DFT results

Calculations on the reaction Si-O + HBr → Si-Br + H-O of one molecule with one Si-O bond in amorphous SiOCN with 11% H (modelled as Si40O40N18C10H14) (at one 1.64 Å bond picked as typical, with the attacked Si bonded to 2 O and 2 C, and the leaving O to 2 Si at an angle of 120° to the bond) with r²SCAN+rVV10 (remark: barely checked against measurements; the glass is a bond-switching model; probably about 0.2 eV too low, to judge by coupled cluster on molecules; a higher saddle may lie on the way) yield an energy of the activated complex relative to the free gas and the bare glass of 2.05 eV and an ETS − E(lowest state of the molecule beside the bond) of 1.17 eV.